Calculated properties

| Formula | Symmetry | System | Method | Remark | Result |
|---|---|---|---|---|---|
| Ti2Si3 | Fmmm, No. 69 | zirconium-for-titanium substitution (Zr_Ti) (11-fold site), 1 in 12 | LDA | - | mean density of states in a window of roughly ±0.4 eV centred on E_F 0.351 states/eV per atom |
| Ni2Ge | P-62m, No. 189 | arsenic-for-germanium substitution (As_Ge) (site 1 of 2), 1 in 9 | LDA | - | mean density of states in a window of roughly ±0.4 eV centred on E_F 0.391 states/eV per atom |
| TaPd2Cu | I4/mmm, No. 139 | - | EAM (force field) | doubtful: it relaxed to a cell whose proportions differ from the given one's by over 8% | lowest optical phonon frequency at Γ (imaginary shown as negative) 110.0 cm^-1 |
| Ru7Rh2Pt5 | P3m1 | Au substituting for Pt (site 2 of 5), 20% Au | r²SCAN | - | mean density of states in a window of roughly ±0.4 eV centred on E_F 1.105 states/eV per atom |
| Sc2SbAsS6 | Pm | - | rVV10 | - | calculated E_gap 0.7 eV |
| AuZn2Ga | - | (110) film, about 7 Å thick, with Ag for the outermost Au | WC | - | electron work function 4.4 eV |
| Ba3RuCu2O9 | P-3m1, No. 164 | neutral barium vacancy (V_Ba) (site 1 of 2), 30-atom cell, from the pure elements | r²SCAN+rVV10 | - | E_f 9.6 eV |
| Cu4SnGeTe6 | Cm, No. 8 | - | r²SCAN | - | formation enthalpy -0.2 eV atom⁻¹ |
| Ta4MoSe10 | Cm, No. 8 | niobium-for-tantalum substitution (Nb_Ta) (site 3 of 4), 1 in 12 | HSE06+D3(BJ) | - | mean density of states in a window of roughly ±0.4 eV centred on E_F 0.441 states/eV per atom |
| YInO3 | P63cm | Pt substituting for In, 1 in 6 | r²SCAN+rVV10 | - | net spin magnetic moment per cell 1 μ_B; maximum site-projected spin moment 0.388 μ_B |
| Ti6WO12 | R-3 | (11-20) surface, 9.0 Å film | r²SCAN+D3(BJ) | doubtful: it includes the strain energy of another functional's geometry | γ_surf 1.4 J/m² |
| Zr2TaTe6 | C2/m, No. 12 | - | OFR2 | doubtful: it includes the strain energy of another functional's geometry | formation enthalpy -0.8 eV atom⁻¹ |